DFT results

Crystal	Case	Theory	Remark	Nuclear quadrupole coupling constant C_Q of ¹⁷O [MHz]
InGaZnO4 (amorphous, low density, 5.53 g/cm³)	O atom (bonded to 2 In and 2 Zn; 3.42 Å from the defect) at interstitial H (charge -1; as a hydroxyl; nearest metals Zn at 2.4 Å, Ga at 2.5 Å, In at 2.5 Å, In at 2.8 Å and Ga at 3.2 Å)	HSE06 on r²SCAN geometries	such values missed their lab check; a learned potential made the glass; metals trap two of the electrons, and in HSE06 such forms are almost never as stable as charge +1; includes a lasting rearrangement of the glass; the sign means little, as η is near 1	-3.12